1. strontium titanium oxide (SrTiO$_3$) (P4mm, #99), (001) biaxial strain, ε = +1.6%: rigid-ion Morse (force field) (remark: doubtful) strain energy 4.722 meV per atom, mean biaxial stress (tension positive) 3.810 GPa
2. 4H-SiC (P63mc), +2.4% uniaxial strain along [1-100], other dimensions held: non-SCC DFTB (tight binding) strain energy 7.871 meV per atom, σ (uniaxial, tension positive) 9.270 GPa